First-principles data

compound & system & functional & remark & d_min(Hf_molecule–F_inhibitor) [Å] & precursor Hf height relative to the top of the undisturbed layer (highest heavy atom) [Å] & net molecular charge in the adsorbed state (Bader partitioning) [e] \\
\hline
clean Cu(111) & HfCl4 adsorbed on a full inhibitor layer of CF3COOH (bound by CF3COOH → C2O2F3* + ½ H2; 6.1 per nm²), less one molecule per cell,, supercell area of 1.48 nm² & r²SCAN+rVV10 & it binds more strongly between the inhibitors & 3.21 & 1.1 & 0.07 \\